- substitutional Cr on the Mo site in freestanding MoSi2N4 monolayer: DFT-HSE06 (remark: such sites, shapes and spins missed their lab check) net spin moment (charge +1) 1 μB, distance from the Cr atom to its nearest neighbour, N (charge +1) 2.02 Å, Bader charge of the Cr atom (charge +1) 1.55 e, net spin moment (charge 0) 0.0 μB, distance from the Cr atom to its nearest neighbour, N (charge 0) 2.02 Å, Bader charge of the Cr atom (charge 0) 1.52 e
- hydroxylated α-Al2O3(0001) surface with 15.3 bridging OH groups per nm², surface O atom (bonded to H and 2 Al, and to Sn of the adsorbate; donating 2 H bonds to O; level with the adsorbate-free surface's top heavy atom) beside intact adsorbed SnF4, adsorbate coverage of 0.73 per nm²: r2SCAN on r2SCAN+rVV10 geometries (remark: at best metastable, as a reacted form is lower; a bond of the surface opens) Bader charge of O (ground state) -1.47 e, Bader charge of O (with the core hole, counting its charge) -0.92 e
- trisilylamine adsorbed on bare Rh(111), coverage 1.01 per nm², reacted: split into Si3NH3 (on Rh) and 6 × H (on Rh), 6 Si-H bonds opened: rev-vdW-DF2 (remark: the same calculation in r2SCAN+rVV10 missed its lab check) reactive adsorption energy from the gas (negative if exothermic) -7.47 eV
- wurtzite-type Al0.67Sc0.33N doped with beryllium on 4.17% of the cation sites and oxygen on 4.17% of the anion sites, relaxed lattice parameters and positions (zero stress), one Al30Sc16Be2N46O2 SQS, no configurational averaging: DFT-HSE06 static permittivity perpendicular to c (at fixed strain) 9.16, static permittivity along c (at fixed strain) 13.03
- (33-62) twin boundary in MoP of WC structure type: RPBE (remark: not checked against measurements) grain boundary energy 1.628 J/m²
- Si4O5N2 on Si(001), Si atom (bonded to 3 O at 1.61 to 1.64 Å and 1 N at 1.78 Å; 0.6 Å into the amorphous Si4O5N2 from the interface) in a stack: DFT-HSE06 (remark: one small model of the interface) intrinsic-atomic-orbital (IAO) charge of Si (ground state) 1.71 e
- amorphous mixed oxide of indium, gallium and zinc in the atomic proportions 2:1:1, nearest metal to an H on metal at interstitial H (charge -1): r2SCAN ΔSCF (remark: not checked against measurements; a learned potential made the glass; without the cell's charged background, about 0.2 eV higher per unit of positive charge; some sites include a lasting rearrangement of the glass; most sites probably have a lower form) core-level Ga 2p binding-energy shift (relative to its element's mean in the defect-free film, mean over 7 sites where that is Ga) -0.03 eV, core-level Ga 2p binding-energy shift (relative to its element's mean in the defect-free film, lowest of 7 sites where that is Ga) -0.32 eV, core-level Ga 2p binding-energy shift (relative to its element's mean in the defect-free film, highest of 7 sites where that is Ga) 0.28 eV, core-level Ga 2p binding-energy shift (relative to its element's mean in the defect-free film, mean over the 3 sites where it's bonded to 3 O and 1 H) -0.05 eV, core-level Ga 2p binding-energy shift (relative to its element's mean in the defect-free film, mean over the 4 sites where it's bonded to 4 O and 1 H) -0.02 eV, core-level In 3d binding-energy shift (relative to its element's mean in the defect-free film, mean over 10 sites where that is In) -0.17 eV
- isolated system of one neutral nitrogen atom and one neutral cobalt atom, spin treatment: unrestricted, state: lowest found: scalar-relativistic r2SCAN expectation value of S² (0.125 Å apart) 2.03, expectation value of S² (0.15 Å apart) 2.05, expectation value of S² (0.2 Å apart) 2.08, expectation value of S² (0.25 Å apart) 2.07, expectation value of S² (0.3 Å apart) 2.07, expectation value of S² (0.35 Å apart) 2.06
- quartz (silicon dioxide) in P3_221, substitutional C on the O site next to substitutional C on the O site, charge -1, spin 1/2, about C1 symmetry, nucleus: O with 2 Si at 1.60 to 1.64 Å, 2.86 Å from the atom with the most spin: r2SCAN on HSE06 geometries (remark: in a test radical the isotropic part was over 25% off the all-electron value) isotropic ¹⁷O hyperfine coupling a -12.2 MHz, axial ¹⁷O hyperfine coupling b (A∥ = a + 2b) -1.96 MHz
- surface reaction AlH2Cl_ads → AlHCl_ads + H_ads on NiAl(110), Al/Ni termination: r2SCAN+rVV10//rev-vdW-DF2 (remark: this method puts whole depositions too far uphill) reaction energy (each species adsorbed separately) -0.33 eV
- gas-phase dissociative ionization e⁻ + CF3CH=CHF → CF3⁺ + CHF=CH + 2 e⁻, parent molecule: (E)-1,3,3,3-tetrafluoropropene: r2SCAN-D4//ωB97X-D3(BJ) thermochemical threshold energy at 0 K 13.55 eV
- amorphous InGaZnO4 of low density (4.75 g/cm³), In atom (neighbours O at 2.02, 2.05, 2.09, 2.19 and 2.28 Å; nearest metal Ga at 2.93 Å; 3.17 Å from the defect) at interstitial H (charge +1; as a hydroxyl; nearest metals Zn at 2.4 Å, In at 2.5 Å, Zn at 2.8 Å, Zn at 2.9 Å and Ga at 3.2 Å): HSE06 ΔSCF on r2SCAN geometries (remark: not checked against measurements; a learned potential made the glass; includes a lasting rearrangement of the glass; without the cell's charged background, about 0.2 eV higher per unit of positive charge) core-level In 3d binding-energy shift (relative to its element's mean in the defect-free film) 0.03 eV
- gaseous ZrCp2Cl, name: chlorobis(cyclopentadienyl)zirconium: binary-encounter-Bethe (BEB) theory on Hartree-Fock orbitals with an ωB97M-V threshold (remark: not checked against measurements; Hartree-Fock's electronic state may differ from DFT's) electron-impact ionization rate coefficient (Maxwellian electrons, kT = 2 eV) 1.7e-15 m³/s, electron-impact ionization rate coefficient (Maxwellian electrons, kT = 3 eV) 9.7e-15 m³/s, electron-impact ionization rate coefficient (Maxwellian electrons, kT = 5 eV) 4.9e-14 m³/s, electron-impact ionization rate coefficient (Maxwellian electrons, kT = 10 eV) 2.2e-13 m³/s
- beta-silicon nitride in P6_3/m, substitutional Se on the N site, substitutional on Wyckoff letter c (multiplicity 2), silicon coordination number 3, mean neighbour distance 1.73 Å: DD-RSH-CAM distance from the Se atom to its nearest neighbour, Si (charge -1) 2.14 Å, displacement of the Se atom from the lattice site (charge -1) 0.29 Å
- germanium-I, Ti substitutional, using measured cell parameters, net charge 0: DFT-r2SCAN (remark: such values missed their lab check; one k-point can split like atoms by about 0.3 eV) initial-state Ge 2p binding-energy shift from the perfect crystal (mean over 4 atoms 2.5 Å from the defect's centre) -0.58 eV, initial-state Ge 2p binding-energy shift from the perfect crystal (mean over 11 atoms 4.0 Å from the defect's centre) 0.01 eV
- hydroxylated wurtzite ZnO(0001), with 5.6 bridging OH per nm², C atom (in C2H6Al; bonded to 3 H and Al; C-Al 1.96 Å) of reacted AlMe2Cl (split into C2H6Al (on O) and Cl (on Zn)), coverage 0.92 per nm²: r2SCAN+rVV10 (remark: the slab has an unscreened polarization field; other products may be lower) shortest bond length C-H 1.09 Å, longest bond length C-H 1.10 Å, height above the adsorbate-free surface's top heavy atom 3.4 Å
- reaction SiCH3* → CH3* + Si* on Ru/Si-terminated CsCl-type RuSi(110): optB88-vdW//rev-vdW-DF2 (remark: not checked against measurements) reaction energy (each species adsorbed separately) 0.97 eV
- amorphous SiCN:H dielectric whose H atomic fraction is 21% (represented by Si46N32C26H28), reaction Si-N + HF → Si-F + H-N of one molecule with one Si-N bond, one typical site, r(Si–N) = 1.79 Å, CN of attacked Si = 3 N + 1 C, CN of leaving N = 3 Si, θ(Si–N–Si) = 116°, 120° from the reacting bond: r2SCAN on r2SCAN+rVV10 geometries (remark: the same calculation in r2SCAN+rVV10 missed its lab check on reaction energies; the glass is a bond-switching model; this glass's gap and easiest reactions may be those of defects; the attacked bond doesn't fully break) reaction energy (from the free gas and the empty glass, negative if favourable) -0.09 eV
- rocksalt MgO with 4 Mg replaced by Be in a supercell of 16 formula units, lowest arrangement found, stress-free, space group Pmn21, pseudocubic axes a ≤ b ≤ c, single domain at 0 K and fixed strain: DFT (LDA) (remark: not checked against measurements; r2SCAN+rVV10 misses the rise in permittivity seen in real (Be,Mg)O films) permittivity between fields of ±1 MV/cm (along c) 8.63, polarization induced by 1 MV/cm (along c) 0.68 μC/cm², energy density stored at 1 MV/cm (along c) 0.34 J/cm³
- gaseous HfCp2Me⁻, anion of: bis(cyclopentadienyl)(methyl)hafnium: ωB97M-V//ωB97X-D3(BJ) (remark: more diffuse functions might bind the anion more) ground-state spin multiplicity 1
- gaseous WCl2(NH2)⁻, triplet, anion of: amidodichlorotungsten: ωB97M-V//ωB97X-D3(BJ) (remark: a ground state's spin is unsure) electronic energy of the quintet relative to the triplet 0.04 eV
- cubic gallium(III) arsenide, F in an interstitial position, in the q = -1 charge state: HSE06 (partly with r2SCAN force constants) + T-matrix (remark: not checked against measurements; the defect's scattering is probably a little low; a weak resonance can come from the cell's size) resonant phonon-scattering frequency 1.1 THz
- monoclinic hafnium dioxide, substitutional Ce on the Hf site: DFT-HSE06 (remark: not checked against measurements) zero phonon line (hole capture at charge -1) 3.61 eV, relaxation energy (hole capture at charge -1) 1.00 eV, mean phonon energy (hole capture at charge -1) 78 meV, lower bound on the Huang Rhys factor (hole capture at charge -1) 12.9, classical barrier to nonradiative capture (hole capture at charge -1) 1.71 eV, emission peak if radiative (hole capture at charge -1) 2.61 eV
- elementary step Mo(NH)F* + H* → Mo(NH)* + HF* on β-Mo2N(001) with mixed Mo/N termination: RPBE//rev-vdW-DF2 (remark: the barrier may be far too high, as the path may not begin at the reactant's lowest pose) activation barrier from the separately adsorbed reactants 2.47 eV
- gas-phase dissociative ionization e⁻ + MoCl(NCMe) → Mo(NCMe) + Cl⁺ + 2 e⁻, NCMe: acetonitrile: ωB97M-V//ωB97X-D3(BJ) (remark: not checked against measurements; a ground state's spin is unsure) thermochemical threshold energy at 0 K 17.57 eV
- PH3 on O-terminated TiN(111), with 1 ML O in the next-layer N sites and 1/3 of the O atoms capped by H, associative (non-dissociative) adsorption at 1.08 nm⁻²: r2SCAN+rVV10 (remark: an idealized termination) shortest nonbonded distance from adsorbate P to surface H 2.37 Å, largest change in P-H bond length on adsorption -0.006 Å
- gas-phase dissociative electron attachment e⁻ + SiH2(OtBu) → SiH2⁻ + OtBu: CCSD(T)//ωB97X-D3(BJ) (remark: not checked against measurements) thermochemical threshold energy at 0 K 2.73 eV
- intermediate species in the vapor-phase ligand exchange of MoO2Br2 with AlH(CH3)2 producing MoH(O)2Br and Al(CH3)2Br, singlet spin state, old bonds retained alongside the new: PBE0-D3(BJ)//ωB97X-D3(BJ) (remark: not checked against measurements) enthalpy at 298 K relative to the separated reactants -103.8 kJ/mol
- wurtzite AlN with Yb on 16.7% of the cation sites, stress-free, one quasi-random Al40Yb8N48 cell, uniform polarization reversal through the layered hexagonal structure: DFT-r2SCAN (remark: the same calculation in r2SCAN+rVV10 missed its lab check; real films switch at far lower fields) intrinsic coercive field from the path's steepest slope (forward) 26.9 MV/cm, intrinsic coercive field from the path's steepest slope (backward) 26.7 MV/cm
- cyclo[C(CH2CH3)(O)CHCHCHCH] adsorbed on Ru(10-15): rev-vdW-DF2 net Bader charge on the adsorbate -0.82 e, work function change on adsorption (one adsorbate per 1.35 nm²) -0.58 eV, highest harmonic wavenumber of the adsorbate 3106 cm-1
- SiMe3(NMe2) adsorbed on bare monoclinic ZrO2(-111), associative (non-dissociative) adsorption at 0.75 nm⁻²: RPA+rSE@PBEsol//r2SCAN+rVV10 (remark: not checked against measurements) adsorption energy (negative if bound) -1.38 eV
- AlH(N(CH3)2)2 adsorbed on Al-terminated Al3Ti(110): detailed balance with unit sticking on RPBE//rev-vdW-DF2 (remark: the same calculation in rev-vdW-DF2 missed its lab check on binding energies) log10 of the desorption rate constant in s⁻¹ (200 °C) 4.5, log10 of the desorption rate constant in s⁻¹ (300 °C) 7.1, log10 of the desorption rate constant in s⁻¹ (400 °C) 8.9